First-principles data

| formula | symmetry | functional | result |
|---|---|---|---|
| Ti3Sn5O16 | C2 | SevenNet-0 (machine-learned potential) | G<sub>H</sub> 70.38 GPa; Hill-averaged Young's modulus 185.5 GPa; maximum phonon frequency at Γ (simulation cell) 738.7 cm^-1; ΔE<sub>mix</sub> vs. Pbcn TiO<sub>2</sub> and Pbcn SnO<sub>2</sub> 16.61 meV/atom; ν<sub>VRH</sub> 0.318; longitudinal wave velocity of the polycrystalline aggregate 6.704 km/s |
| AgZnHgGaS<sub>2</sub>Se<sub>2</sub> | Cm | SevenNet-0 (machine-learned potential) | G<sub>H</sub> 14.32 GPa; Hill-averaged Young's modulus 38.96 GPa; maximum phonon frequency at Γ (simulation cell) 320.4 cm^-1; ΔE<sub>mix</sub> vs. Cm AgHg<sub>2</sub>GaS<sub>2</sub>Se<sub>2</sub> and Cm AgZn<sub>2</sub>GaS<sub>2</sub>Se<sub>2</sub> 5.229 meV/atom; ν<sub>VRH</sub> 0.360; longitudinal wave velocity of the polycrystalline aggregate 3.416 km/s |
| Au<sub>4</sub>InSnSb<sub>2</sub> | I4/mmm | MACE-MPA-0 (machine-learned potential) | G<sub>H</sub> 11.99 GPa; Hill-averaged Young's modulus 33.84 GPa; single-crystal elastic constant C11 121.6 GPa; single-crystal elastic constant C12 34.02 GPa; single-crystal elastic constant C13 34.95 GPa; single-crystal elastic constant C33 123.2 GPa |
| PtPd<sub>3</sub>P | C2/m | PET-MAD-S 1.6 (machine-learned potential) | G<sub>H</sub> 43.15 GPa; Hill-averaged Young's modulus 118.9 GPa; ν<sub>VRH</sub> 0.378; longitudinal wave velocity of the polycrystalline aggregate 4.294 km/s; transverse elastic wave velocity in the polycrystal 1.902 km/s; θ<sub>D</sub> from elastic constants 258.1 K |
| W2Co3Pt4 | C2/m | PET-OMat-S (machine-learned potential) | G<sub>H</sub> 109.5 GPa; Hill-averaged Young's modulus 285.5 GPa; ν<sub>VRH</sub> 0.304; longitudinal wave velocity of the polycrystalline aggregate 4.714 km/s; transverse elastic wave velocity in the polycrystal 2.503 km/s; θ<sub>D</sub> from elastic constants 345.6 K |
| Ta<sub>5</sub>Pt | C2/m | EAM (force field) | G<sub>H</sub> 61.51 GPa; Hill-averaged Young's modulus 166.6 GPa; ν<sub>VRH</sub> 0.354; longitudinal wave velocity of the polycrystalline aggregate 3.992 km/s; transverse elastic wave velocity in the polycrystal 1.899 km/s; θ<sub>D</sub> from elastic constants 243.3 K |
| VNbO<sub>4</sub> | C2/m | PET-OMat-S (machine-learned potential) | G<sub>H</sub> 54.41 GPa; Hill-averaged Young's modulus 146.1 GPa; maximum phonon frequency at Γ (simulation cell) 839.5 cm^-1; ν<sub>VRH</sub> 0.343; longitudinal wave velocity of the polycrystalline aggregate 7.288 km/s; transverse elastic wave velocity in the polycrystal 3.567 km/s |
| Cu<sub>3</sub>Ni<sub>3</sub>Sb<sub>2</sub> | Fmmm | MACE-MPA-0 (machine-learned potential) | G<sub>H</sub> 42.65 GPa; Hill-averaged Young's modulus 115.4 GPa; maximum phonon frequency at Γ (simulation cell) 203.5 cm^-1; ν<sub>VRH</sub> 0.352; longitudinal wave velocity of the polycrystalline aggregate 4.510 km/s; transverse elastic wave velocity in the polycrystal 2.153 km/s |